With ωB97M-V/SMD//B3LYP-D4, we obtain for the first transition state in the aqueous cleavage of the Si-N bond of Si(OH)3-NH2 (a cluster model of silicon nitride) by acid hydrolysis with H3O⁺ (no further explicit waters, etchant at 1 mol/L, associative path; at this point: Si-O forms) a Si–N(leaving group) Wiberg bond index of 0.53, an IAO charge on the central Si atom of 1.94 e, a q_IAO(leaving N) of -0.79 e and a Wiberg bond index of the forming Si–O bond of 0.11.
Calculations on the first intermediate in the aqueous cleavage of the Si-N bond of Si(NH2)F2-NHSiH3 (a cluster model of silicon nitride) by HF with H3O⁺ (3 further explicit waters, etchant at 1 mol/L, its parts already together, associative path; at this point: adduct) with ωB97M-V/SMD//B3LYP-D4 yield a Si–N(leaving group) Wiberg bond index of 0.81, an IAO charge on the central Si atom of 1.93 e, a q_IAO(leaving N) of -1.19 e and a Si-O WBO (newly formed bond) of 0.57.
With ωB97M-V/SMD//B3LYP-D4, we obtain for the first intermediate in the aqueous cleavage of the Si-N bond of SiF2-NH in the ring SiF2NH(SiH2NH)2 (a cluster model of silicon nitride) by OH⁻ (3 further explicit waters, etchant at 1 mol/L, associative path; at this point: adduct) a Si–N(leaving group) Wiberg bond index of 0.74, an IAO charge on the central Si atom of 1.85 e, a q_IAO(leaving N) of -1.19 e and a Si-O WBO (newly formed bond) of 0.69.
With ωB97M-V/SMD//B3LYP-D4, we obtain for the first intermediate in the aqueous cleavage of the Si-N bond of Si(NH2)3-NHSi(NH2)3 (a cluster model of silicon nitride) by HF with H3O⁺ (3 further explicit waters, etchant at 1 mol/L, its parts already together, associative path; at this point: adduct) a Si–N(leaving group) Wiberg bond index of 0.73, an IAO charge on the central Si atom of 1.77 e, a q_IAO(leaving N) of -1.19 e and a Si-F WBO (newly formed bond) of 0.46.
Calculations on the second transition state in the aqueous cleavage of the Si-N bond of Si(NH2)3-NH2 (a cluster model of silicon nitride) by H2O2 (keeping its O-O bond) (3 further explicit waters, etchant at 1 mol/L, associative path; at this point: Si-N breaks) with ωB97M-V/SMD//B3LYP-D4 yield a Si–N(leaving group) Wiberg bond index of 0.11, an IAO charge on the central Si atom of 1.77 e and a q_IAO(leaving N) of -0.85 e.
With ωB97M-V/SMD//B3LYP-D4, we obtain for the fourth transition state in the aqueous cleavage of the Si-N bond of Si(NH2)2(OH)-NHSiH3 (a cluster model of silicon nitride) by HF2⁻ (3 further explicit waters, etchant at 1 mol/L, associative path; at this point: Si-N breaks) a Si–N(leaving group) Wiberg bond index of 0.21, an IAO charge on the central Si atom of 1.84 e and a q_IAO(leaving N) of -0.97 e.
With ωB97M-V/SMD//B3LYP-D4, we obtain for the third intermediate in the aqueous cleavage of the Si-N bond of Si(NHSiH3)F2-NHSiH3 (a cluster model of silicon nitride) by water (helped by H3PO4) (3 further explicit waters, etchant at 1 mol/L, associative path; at this point: adduct) a Si–N(leaving group) Wiberg bond index of 0.50, an IAO charge on the central Si atom of 1.94 e, a q_IAO(leaving N) of -0.93 e and a Si-O WBO (newly formed bond) of 0.70.
With ωB97M-V/SMD//B3LYP-D4, we obtain for the first transition structure in the reaction where H3PO4 cleaves the Si–N bond of Si(NH2)(OH)2–NH2 (a molecular model of silicon nitride) in water (3 further explicit waters, etchant at 1 mol/L, associative path; at this point: Si-O forms) a Si–N(leaving group) Wiberg bond index of 0.53, an IAO charge on the central Si atom of 1.88 e, a q_IAO(leaving N) of -0.78 e and a Wiberg bond index of the forming Si–O bond of 0.10.
Calculations on the second intermediate in the aqueous cleavage of the Si-N bond of Si(NH2)2(OH)-NHSiH3 (a cluster model of silicon nitride) by H2O2 (keeping its O-O bond) (3 further explicit waters, etchant at 1 mol/L, associative path; at this point: adduct) with ωB97M-V/SMD//B3LYP-D4 yield a Si–N(leaving group) Wiberg bond index of 0.46, an IAO charge on the central Si atom of 1.76 e and a q_IAO(leaving N) of -0.96 e.
Calculations on the fourth transition state in the aqueous cleavage of the Si-N bond of Si(OH)-NH at a corner of the cage Si4(NH)6, whose other corners bear H (a cluster model of silicon nitride) by water (helped by H3PO4) (3 further explicit waters, etchant at 1 mol/L, associative path; at this point: 2 H transfers) with ωB97M-V/SMD//B3LYP-D4 yield a Si–N(leaving group) Wiberg bond index of 0.40, an IAO charge on the central Si atom of 1.73 e and a q_IAO(leaving N) of -0.94 e.
Calculations on the sixth intermediate in the aqueous cleavage of the Si-N bond of Si(NH2)2(OH)-NHSiH3 (a cluster model of silicon nitride) by water (helped by H3PO4) (3 further explicit waters, etchant at 1 mol/L, associative path; at this point: adduct) with ωB97M-V/SMD//B3LYP-D4 yield a Si–N(leaving group) Wiberg bond index of 0.48, an IAO charge on the central Si atom of 1.81 e and a q_IAO(leaving N) of -0.94 e.
With ωB97M-V/SMD//B3LYP-D4, we obtain for the third saddle point on the path by which the OH⁻ anion cleaves the Si–N bond of the silicon nitride model compound Si(NHSiH3)2(NH2)-NHSiH3 in water (3 further explicit waters, etchant at 1 mol/L, associative path; at this point: Si-N breaks) a Si–N(leaving group) Wiberg bond index of 0.22, an IAO charge on the central Si atom of 1.74 e and a q_IAO(leaving N) of -0.99 e.